First-principles data

At the HSE06 hybrid DFT level, the Si_2O≡Si• dangling bond with added OH, near the SiO2/Si(001) interface (distance from interface 1 into the Si: 1.3 Å) (remark: one site in one model; the site was built around H, so may be tight; a lower structure may be missing; its depth differs with its charge; not checked against measurements) shows an E_bind (>0 = bound) relative to free OH•, charge 0 before and after of 5.16 eV, an OH binding energy (positive = bound), free-radical reference, Fermi level at the top of the Si valence band of 4.88 eV, an energy released on binding a free OH radical, Fermi level at the middle of the Si band gap of 5.16 eV and a binding energy relative to an isolated OH radical (positive if bound), EF at the Si conduction-band minimum of 5.16 eV.